First-principles data

When NbK3O3S in P21/m is calculated with DFT (r2SCAN), the quadrupole coupling size (S) is 2.40 MHz and the highest NQR line (S) is 1.31 MHz.
When GaPtLa in P63/mmc is calculated with DFT (r2SCAN), the quadrupole coupling size (Ga) is 64.9 MHz and the highest NQR line (Ga) is 32.5 MHz.
When AlRb2Te3O12 in R-3m is calculated with DFT (r2SCAN), the quadrupole coupling size (Al) is 0.578 MHz, the highest NQR line (Al) is 0.173 MHz, the field gradient Vzz (Te) is -20.2 ×10²¹ V/m² and the field gradient's asymmetry (Te) is 0.18.
We ran DFT (r2SCAN) on RuCr in Cmmm and found that its quadrupole coupling size (Ru) is 23.9 MHz and its highest NQR line (Ru) is 7.10 MHz.